crystal	case	theory	remark	lg K for complex formation at 25 °C
solution-phase equilibrium C₇H₅N₂⁻ + [Ni(H₂O)₆]²⁺ ⇌ [Ni(C₇H₅N₂)(H₂O)₅]⁺ + H₂O (solvent: water)	ligand, in any protonation state: benzimidazole	PBE0-D3(BJ)/SMD//B3LYP-D4 with 12 explicit outer waters	the same calculation in ωB97M-V/SMD missed its lab check; the method's mean absolute error on like measurements is 2.2 log units	9.6
the aqueous equilibrium [Co(H2O)6]³⁺ + C2H4NO2⁻ ⇌ [Co(C2H4NO2)(H2O)4]²⁺ + 2 H2O	ligand, in any protonation state: glycinate	PBE0-D3(BJ)/SMD//B3LYP-D4 with no outer waters	the same calculation in ωB97M-V/SMD missed its lab check; the method's mean absolute error on like measurements is 8.8 log units	32.1
formation of [Pd(NH₃)₂(H₂O)₂]²⁺ from [Pd(NH₃)(H₂O)₃]²⁺ and NH₃ in aqueous solution with release of H₂O	-	r²SCAN-D4/SMD//B3LYP-D4 with no outer waters	the same calculation in ωB97M-V/SMD missed its lab check; the method's mean absolute error on like measurements is 8.8 log units	13.9
reaction [Ni(HO₂)(H₂O)₅]⁺ + HO₂⁻ ⇌ [Ni(HO₂)₂(H₂O)₄] + H₂O in water	ligand, in any protonation state: peroxide	ωB97M-V/C-PCM//B3LYP-D4 with no outer waters	the same calculation in ωB97M-V/SMD missed its lab check	12.5
the aqueous equilibrium [In(H2O)6]³⁺ + Br⁻ ⇌ [InBr(H2O)5]²⁺ + H2O	-	r²SCAN-D4/SMD//B3LYP-D4 with no outer waters	the same calculation in ωB97M-V/SMD missed its lab check; the method's mean absolute error on like measurements is 8.8 log units	12.1
ZrCl₂(H₂O)₆²⁺ + Cl⁻ = ZrCl₃(H₂O)₄⁺ + 2 H₂O (aqueous)	-	ωB97M-V/C-PCM//B3LYP-D4 with no outer waters	the same calculation in ωB97M-V/SMD missed its lab check	10.3
the aqueous equilibrium [Cu(C3H4N2)(H2O)4]²⁺ + C3H4N2 ⇌ [Cu(C3H4N2)2(H2O)4]²⁺	ligand, in any protonation state: imidazole	r²SCAN-D4/SMD//B3LYP-D4 with no outer waters	the same calculation in ωB97M-V/SMD missed its lab check; the method's mean absolute error on like measurements is 8.8 log units	6.0
solution-phase equilibrium H₃SiO₄⁻ + [Zn(H₂O)₆]²⁺ ⇌ [Zn(H₃SiO₄)(H₂O)₅]⁺ + H₂O (solvent: water)	ligand, in any protonation state: silicate	r²SCAN-D4/SMD//B3LYP-D4 with no outer waters	the same calculation in ωB97M-V/SMD missed its lab check; the method's mean absolute error on like measurements is 8.8 log units	10.1